{"compound": "PbHgSn2Se4", "space_group": "C2/m", "method": "PET-MAD-S 1.6 (machine-learned potential)", "remark": "without LO-TO splitting", "top zone-centre optical mode [cm-1]": 144}
{"compound": "rhombohedral CMgN₂", "space_group": "R3̄m", "system": "+2% uniaxial strain along [0001]", "method": "GGA-PBEsol", "remark": "without LO-TO splitting", "top zone-centre optical mode [cm-1]": 2127}
{"compound": "CoPdSi", "space_group": "F-43m", "method": "r²SCAN", "remark": "without LO-TO splitting", "top zone-centre optical mode [cm-1]": 376}
{"compound": "orthorhombic GeSi₇Ta₄", "space_group": "Pmm2", "method": "GGA-PBEsol", "remark": "without LO-TO splitting", "top zone-centre optical mode [cm-1]": 348}
{"compound": "cubic AgRuSnZn", "space_group": "F4̄3m", "method": "r²SCAN", "remark": "doubtful: differences from other cells or methods may come from unequal k-meshes, smearings or other settings; without LO-TO splitting", "top zone-centre optical mode [cm-1]": 169}
{"compound": "trigonal Bi₂In₃P", "space_group": "P3m1", "method": "PET-MAD-S 1.6 (machine-learned potential)", "remark": "without LO-TO splitting", "top zone-centre optical mode [cm-1]": 286}
{"compound": "tetragonal AlCaPdSi₂", "space_group": "I4̄m2", "method": "HSE12s", "remark": "without LO-TO splitting", "top zone-centre optical mode [cm-1]": 453}
{"compound": "InAl4N2P3", "space_group": "R3m", "system": "+1% biaxial strain in the (10-10) plane", "method": "SevenNet-l3i5 (machine-learned potential)", "remark": "without LO-TO splitting", "top zone-centre optical mode [cm-1]": 648}
{"compound": "InAl2N3", "space_group": "Imm2", "method": "r²SCAN", "remark": "without LO-TO splitting", "top zone-centre optical mode [cm-1]": 736}
{"compound": "tetragonal Ga₂GeTe", "space_group": "I4̄2d", "system": "+1% biaxial strain in the (001) plane", "method": "PET-OMat-S (machine-learned potential)", "remark": "without LO-TO splitting", "top zone-centre optical mode [cm-1]": 267}
{"compound": "rhombohedral CCrNTi", "space_group": "R3m", "system": "at 7.5 GPa", "method": "PET-OMat-S (machine-learned potential)", "remark": "without LO-TO splitting", "top zone-centre optical mode [cm-1]": 693}
{"compound": "monoclinic Pb₂SSe₂Sn₂Te", "space_group": "Cm", "system": "+1% biaxial strain in the (001) plane", "method": "PET-OMat-S (machine-learned potential)", "remark": "without LO-TO splitting", "top zone-centre optical mode [cm-1]": 161}
{"compound": "hexagonal CsRbSe₄Y₂", "space_group": "P6̄m2", "method": "r²SCAN", "remark": "without LO-TO splitting", "top zone-centre optical mode [cm-1]": 229}
{"compound": "Cs2Ga2As2O", "space_group": "C2/m", "method": "GGA-PBEsol", "remark": "without LO-TO splitting", "top zone-centre optical mode [cm-1]": 617}
{"compound": "SrMgIn2Zn2", "space_group": "P-3m1", "method": "PET-OMAD-S (machine-learned potential)", "remark": "without LO-TO splitting", "top zone-centre optical mode [cm-1]": 178}
{"compound": "tetragonal LaNiP₂Ru", "space_group": "I4̄m2", "method": "GGA-PBEsol", "remark": "without LO-TO splitting", "top zone-centre optical mode [cm-1]": 381}